Simulation summary

## AlN(10-10) surface terminated by one NH2 per top-layer Al and one H per top-layer N, reaction N-H* + ZrCp(NMe2)3 → N-Zr(C5H5)(NMe2)2* + HNMe2 (first ligand exchange), in-plane supercell area 0.93 nm²
r²SCAN+rVV10 results
zero-point vibrational energy (ZPVE) correction to the barrier height, measured from the adsorbed state: -0.09 eV
zero-point energy correction to the transition-state energy relative to the separated reactants: -0.08 eV
ΔE_ZPE of adsorption, prior to reaction: 0.01 eV
ΔZPE of reaction (separated reactants → separated products): 0.00 eV

## BaSn3 (P6_3/mmc), at the r2SCAN equilibrium geometry
r²SCAN with spin–orbit coupling + Boltzmann transport with a constant relaxation time results
remark: the same calculation in r2SCAN missed its lab check on Hall coefficients for a constant mean free path; so anisotropic that a polycrystal's value can lie far from the mean
initial slope dρ_H/dB of the ordinary Hall resistivity for B ∥ a at 295 K (negative if electron-like): -0.952 ×10⁻¹⁰ m³/C
ordinary part of the weak-field Hall coefficient at 295 K for H//c (R_H < 0 if electron-like): -29.9 ×10⁻¹⁰ m³/C
directional mean of the ordinary Hall coefficient for ω_cτ ≪ 1 at 295 K (R_H < 0 for electrons): -10.6 ×10⁻¹⁰ m³/C

## gas-phase oxidative addition MoCp2 + NH3 → MoH(NH2)Cp2
r²SCAN-D4//ωB97X-D3(BJ) results
remark: the same calculation in ωB97M-V missed its lab check on activation energies
enthalpy barrier at 298 K with respect to the free reactants on the singlet potential energy surface: 46.6 kJ mol⁻¹

## HfO2 (Pca21), N on O's site next to Ti on Hf's site, in its lowest form at each charge
DD-r²SCAN results
remark: not checked against measurements
relaxation volume (charge state -1, electron reservoir at the VBM): -1.3 Å³
relaxation volume of the defect with charge -1, electron chemical potential at the CBM: -3.1 Å³
change in formation energy per unit tensile biaxial strain in the (001) plane for charge state -1 with the Fermi level at the valence band maximum: 42 meV/%
strain sensitivity of the charged-state formation energy at the VBM, q = -1, uniaxial tensile stress along [100], signed per unit tensile strain: 21 meV/%